Task: estimate the BEEF-vdW result for Hf substituting for Lu in LuPdSn (P31m) (1 in 9).
Answer: electronic DOS in a window of about ±0.4 eV centered on the Fermi energy 0.379 states/eV per atom

Task: estimate the HSE06+D3(BJ) result for Ga substituting for V (site 2 of 2) in TaV2SnS8 (P2/m) (1 in 4).
Answer: electronic DOS in a window of about ±0.4 eV centered on the Fermi energy 0.206 states/eV per atom, spin polarisation near the Fermi level 62.55 %, net spin magnetic moment per cell 4.007 Bohr magnetons and maximum local spin moment 1.788 Bohr magnetons

Q: What does HSE give for V_Rh^{×} in MgRh2Si (Fm-3m, no. 225) (32-atom simulation cell)?
A: The electronic DOS in a window of about ±0.4 eV centered on the Fermi energy is 0.223 states/eV per atom.

Q: What does HSE give for Zr substituting for Ti (site 2 of 2) in Ti4GaC2Se (P-6m2) (1 in 16)?
A: The electronic DOS in a window of about ±0.4 eV centered on the Fermi energy is 0.231 states/eV per atom.

Q: What does MN15-L give for a neutral Cd vacancy in PdCd (P4/mmm) (32-atom cell)?
A: The electronic DOS in a window of about ±0.4 eV centered on the Fermi energy is 0.253 states/eV per atom.

Q: What does GGA-PBEsol give for V_Si^{×} (5-fold site) in Ca3Au8Si3 (P-1, no. 2) (28-atom simulation cell)?
A: The electronic DOS in a window of about ±0.4 eV centered on the Fermi energy is 0.347 states/eV per atom.

Q: What does r2SCAN+rVV10 give for AgAl (P21/m, no. 11)?
A: The electronic DOS in a window of about ±0.4 eV centered on the Fermi energy is 0.219 states/eV per atom.

Task: estimate the r2SCAN+SOC result for Ga_Si (site 1 of 2) in Ta2MoSi2C5 (P3m1, no. 156) (1 out of 8).
Answer: electronic DOS in a window of about ±0.4 eV centered on the Fermi energy 0.386 states/eV per atom

Task: estimate the WC result for IrCoRhAl4 (Amm2, no. 38).
Answer: electronic DOS in a window of about ±0.4 eV centered on the Fermi energy 0.422 states/eV per atom

Q: What does GGA-PBEsol give for MgPd5Ga2 (Fmmm)?
A: The electronic DOS in a window of about ±0.4 eV centered on the Fermi energy is 0.357 states/eV per atom.

Q: What does r²SCAN give for Cd_Ga (next to 12 Fe and 2 Ga) in Fe13Ga3 (Amm2, no. 38) (1 out of 6)?
A: The electronic DOS in a window of about ±0.4 eV centered on the Fermi energy is 0.512 states/eV per atom, the spin polarisation near the Fermi level is -38.66 %, the net spin magnetic moment per cell is 68.39 Bohr magnetons and the maximum local spin moment is 2.818 Bohr magnetons.

Q: What does optB88-vdW give for V_Ba^{×} in Ba2Pd4ZnIn3 (C222, no. 21) (30-atom simulation cell)?
A: The electronic DOS in a window of about ±0.4 eV centered on the Fermi energy is 0.498 states/eV per atom.